RbPt2Se3 (R-3m, #166) by DFT-PBEsol => formation energy from the elements -0.62 eV/atom
CdZnS2 (Cm), Hg substituting for Cd (site 1 of 2), 1 in 8 by hybrid DFT (HSE06) (remark: doubtful: it includes the strain energy of another functional's geometry) => substitution energy E_sub 1.08 eV
MgCo4Ga3(11-20) surface (R-3m, #166), 6.1 Å film by hybrid DFT (HSE06) (remark: doubtful: it includes the strain energy of another functional's geometry) => surface energy σ 0.51 J/m2
TaPt2S2Se4 (Cm, #8), V_S^× (next to 2 Pt and 1 Ta), 27-atom cell by DFT (r2SCAN) => density of states within about 0.4 eV of the Fermi energy 0.349 states/eV per atom